First-principles data

Calculations on the Ga(Si)-Zn(Si) associate in diamond cubic Si (charge 0, spin 1/2, about Cs symmetry, nucleus: Si with 4 Si at 2.35 to 2.36 Å, 3.8 Å from the atom with the most spin, mean of 2 alike) with HSE06 (remark: probably depends on the cell's size; the isotropic part lacks core polarization) yield a Si-29 contact hyperfine constant of -6.45 MHz and an axial spin-dipolar term b of the ²⁹Si A-tensor (A∥ = a_iso + 2b) of -3.99 MHz.